DFT results

the gas-phase reaction AlEt3 → AlEt2 + Et | a collision-limit estimate on ωB97M-V//PBE0-D3(BJ) (remark: not checked against measurements) | log10 of the upper-bound first-order rate constant (s⁻¹) in the high-pressure limit at 200 °C: -16.5 | log10 of the upper-bound first-order rate constant (s⁻¹) in the high-pressure limit at 300 °C: -10.1 | log10 of the upper-bound first-order rate constant (s⁻¹) in the high-pressure limit at 400 °C: -5.7
4H-SiC, 4H polytype | PBEsol (partly with r²SCAN force constants) + 3- and 4-phonon and isotope scattering (remark: not checked against measurements) | ⟨τ_ph⁻¹⟩ (2 THz, 300 K): 2.1 ns⁻¹ | ⟨τ_ph⁻¹⟩ (3 THz, 300 K): 6.0 ns⁻¹ | ⟨τ_ph⁻¹⟩ (4 THz, 300 K): 5.7 ns⁻¹ | ⟨τ_ph⁻¹⟩ (6 THz, 300 K): 23 ns⁻¹ | ⟨τ_ph⁻¹⟩ (8 THz, 300 K): 35 ns⁻¹ | ⟨τ_ph⁻¹⟩ (12 THz, 300 K): 100 ns⁻¹
β-Si3N4 (space group P63/m), Sn replacing Si (Sn_Si), charge -1, spin 1/2, about Cs symmetry, nucleus: Si with 4 N at 1.69 to 1.77 Å, 3.0 Å from the atom with the most spin, mean of 2 alike | r²SCAN on HSE06 geometries (remark: this charge is never the stable one) | Voronoi spin population of the atom: 0.004 electrons
monoclinic HfO2 (space group P21/c), Fe on Hf's site, charge -1, spin 5/2, about C1 symmetry, nucleus: O with 1 Fe at 1.97 Å and 2 Hf at 2.05 to 2.11 Å, 1.97 Å from the atom with the most spin | r²SCAN on HSE06 geometries | nuclear quadrupole coupling constant of ¹⁷O: -2.01 MHz | Voronoi spin population of the atom: 0.158 electrons
wurtzite Al0.75Sc0.25N with Mg on 6.25% of the cation sites and compensating vacancies on 2.08% of the N sites, stress-free, one quasi-random Al33Sc12Mg3N47 cell | DFT-LDA (remark: the same calculation in r2SCAN+rVV10 missed its lab check) | electronic dielectric constant in the basal plane: 5.26 | optical dielectric constant along the c-axis: 5.61
free pair of neutral tin and platinum atoms, lowest electronic state found, classical scattering by the repulsive part of the potential, Pt striking Sn at rest, by laboratory energy | scalar-relativistic r²SCAN (remark: not checked against measurements) | nuclear stopping cross section at 264 eV: 703 eV Å² | nuclear stopping cross section at 793 eV: 1400 eV Å² | nuclear stopping cross section at 2643 eV: 2690 eV Å² | nuclear stopping cross section at 7930 eV: 4560 eV Å²
ZnInGaO4 (space group R3m), Fe on In's site, ordered model, charge +2, 3 unpaired electrons | r2SCAN meta-GGA | iron–oxygen distance for the 3 closest oxygen neighbors: 1.90 Å | longitudinal force constant Φ_L(Fe–O) for the 3 O atoms nearest to Fe: 4.2 eV/Å² | distance from Fe to each of its 4th through 6th closest O neighbors: 1.95 Å | bond-stretching force constant k between Fe and its 4th through 6th closest O atoms: 2.6 eV/Å²
adsorbate-free Cu(100) surface, ordered monolayer of the sulfonic acid C12H26O3S (R-SO3H → RSO3* + ½ H2, R = dodecyl), 4.51 molecules per nm², 2 per cell | optB88-vdW on rev-vdW-DF2 geometries (remark: not checked against measurements) | SAM formation energy per molecule vs the unfunctionalized surface and gas-phase precursor (negative if exothermic): -2.85 eV
SiH2 on an amorphous SiO2 film surface with [OH] = 4.1 nm⁻², coverage 0.69 per nm², reacted: its Si on 1 O and 1 Si, inserted into a surface bond, and in the surface 1 Si-O bond opened | r²SCAN+rVV10 (remark: this method missed its lab check; one small patch, and a learned potential made the glass; the surface is metastable, as it has a lower form; other products may be lower) | reactive adsorption energy from the gas (negative if exothermic): -3.19 eV
bare GaN(10-10), etch step (*N)2(*NH)GaCl → the surface without it + GaCl(g) (GaCl leaving; once the site has reacted with 1 HCl), 0.99 nm² cell | r²SCAN+rVV10 (remark: not checked against measurements; a higher saddle may lie on the way; a spin crossing wasn't calculated; it's only for a move to another site; the saddle covers only part of the step; the saddle may be that of another motion) | reaction barrier: 3.61 eV | ΔE‡_rev (adsorbed products → TS): 0.10 eV | max(E_later − E_earlier) over all pairs of states on the reaction pathway, desorption included: 6.64 eV
bare Ru(0001) slab, surface Ru atom (bonded to H and 9 Ru, and to C of the adsorbate; level with the adsorbate-free surface's top heavy atom; one of 2 alike) beside intact adsorbed C2H4, coverage 0.99 per nm² | r²SCAN+rVV10 | bond length d(Ru-H): 1.97 Å | shortest Ru-Ru bond distance: 2.59 Å | length of the longest ruthenium–ruthenium bond: 2.76 Å | Ru–C bond length to the adsorbate: 2.36 Å
third transition state in the aqueous cleavage of the Si-Si bond of Si(SiH3)(CH3)(OH)-SiH3 (a cluster model of silicon with carbon) by F⁻, 3 further explicit waters, etchant at 1 mol/L, associative path; at this point: H transfer | ωB97M-V/SMD//B3LYP-D4 | partial charge on the central Si from IAO population analysis: 1.44 e | net atomic charge of the leaving Si from IAO population analysis: -0.05 e
YF3(010) slab, ligand transfer F* + SiCl2(CH3)2 → Cl* + SiFCl(CH3)2, which hands Cl to a top Y atom (originally bonded to 8 F), 1.66 nm² cell | transition-state theory on RPBE//r²SCAN+rVV10 (remark: r2SCAN+rVV10 missed its lab check on barriers; a higher saddle may lie on the way; the saddle covers only a later part of the step) | log10 of the rate of passing over the activation barrier in s⁻¹ per available site, gas reactant at 1 Torr, 150 °C: -14.2 | log10 of the rate of passing over the activation barrier in s⁻¹ per available site, gas reactant at 1 Torr, 250 °C: -11.3 | log10 of the rate of passing over the activation barrier in s⁻¹ per available site, gas reactant at 1 Torr, 350 °C: -9.4
Al(CH3)3I* dissociation to Al(CH3)3* + I* on the Al3Sc(111) surface exposing both Al and Sc | r²SCAN+rVV10//rev-vdW-DF2 (remark: the same calculation in rev-vdW-DF2 missed its lab check; an adsorbate has partly split) | E_TS − E_IS, with the adsorbed reactant as initial state: 0.09 eV
wurtzite AlN with Zn on 8.33% of the cation sites and Si on 8.33% of the cation sites, (0001) film at -3% biaxial strain, one quasi-random Al40Zn4Si4N48 cell, uniform polarization reversal through the layered hexagonal structure | DFT-LDA (remark: not checked against measurements) | barrier height for polarization switching: 672.0 meV per formula unit | relative energy of the reversed state (initial state = 0, dopants not redistributed): 0.7 meV per formula unit | P_s along c (ΔP/2): 153.2 μC/cm2
orthorhombic Ta3N5, Br replacing N (Br_N), on the 8f site with 3 Ta neighbours at a mean 2.01 Å | HSE06 hybrid DFT (remark: a further charge may be stable) | most positive stable charge state: 2 e | lowest stable charge state q: 0.00 e
clean TiN(100), ordered monolayer of the carboxylic acid C13H26O2 (R-COOH → RCOO* + ½ H2, R = dodecyl) | optB88-vdW on rev-vdW-DF2 geometries (remark: this kind of calculation missed its lab check) | surface coverage that minimizes the energy per molecule (out of 3.2, 3.74 and 4.48): 4.48 molecules/nm²
CH2OH* dissociation to CHOH* + H* on the CoAl(110) surface exposing both Al and Co | optB88-vdW//rev-vdW-DF2 (remark: not checked against measurements) | surface reaction energy ΔE, each adsorbate in its own cell: -0.31 eV
bond-breaking step HCOOH* → COOH* + H* on chlorine-precovered molybdenum (110), 5.3 Cl nm⁻², 1.12 nm² cell | harmonic transition-state theory on rev-vdW-DF2 (remark: this method missed its lab check on clean surfaces' barriers; the barrier may be too high, as the path starts above the reactants' lowest state; the layer rearranges into a higher form than its reference, and a lower one may exist; any barrier to entering the layer is left out) | log10 of the reactive sticking probability at 300 °C, assuming no blocking by the layer: 0.0
the gas-phase dissociative ionization e⁻ + GeH2Br2 → GeH2Br + Br⁺ + 2 e⁻ | r²SCAN-D4//ωB97X-D3(BJ) (remark: not checked against measurements) | 0 K thermochemical limit for the reaction: 15.22 eV
gaseous IrO4⁺, singlet, cation of: iridium tetroxide | ωB97X-D3(BJ) | stockholder (Hirshfeld) charge on Ir: 1.19 e | charge on each oxygen atom by Hirshfeld partitioning: -0.05 e
gaseous YBr3, name: yttrium tribromide | PBE0-D3(BJ)//ωB97X-D3(BJ) (remark: not checked against measurements) | first vertical ionization energy: 10.15 eV | adiabatic ionization energy: 9.69 eV | vertical electron affinity EA_v: 1.58 eV | adiabatic electron affinity: 1.68 eV | E(neutral) − E(anion) at the anion's equilibrium geometry: 1.80 eV
a-Al2O3, one Ar atom, at one cell's lowest site, centred 2.31 Å from the nearest atom of the undisturbed glass, closest contact Ar to O 2.54 Å | r²SCAN on r²SCAN+rVV10 geometries (remark: not checked against measurements; a learned potential made the glass) | energy of solution from the gas phase (negative if energetically favourable): 1.41 eV
Cl⁻ production by DEA to gas-phase GeCl2Br with GeClBr as the neutral fragment | PBE0-D3(BJ)//ωB97X-D3(BJ) (remark: not checked against measurements) | 0 K thermochemical limit for the reaction: -1.44 eV